Simulation summary

Si (space group Fd-3m), ordered alloy with arsenic at a site fraction x = 1/32 on the silicon sublattice, neutral Si31As supercell, space group I-43m, (111)[11-2] shear, all other stress components relaxed / DFT (PBEsol) (remark: not checked against measurements; earlier instabilities weren't tested) / ideal shear strength (first peak of the true stress): 6.42 GPa / engineering shear strain at the peak stress: 25.9 % / change in the ideal shear strength from the pure host's: -4.2 %
AlN (space group P63mc), wurtzite phase, sheared on the (0001) plane in the [1-100] direction at a fixed pressure of −2 GPa, remaining stresses relaxed, stress and strain measured from the hydrostatically loaded crystal / r2SCAN meta-GGA (remark: not checked against measurements) / ideal shear strength (first peak of the true stress): 22.4 GPa / engineering shear strain at the peak stress: 29.6 %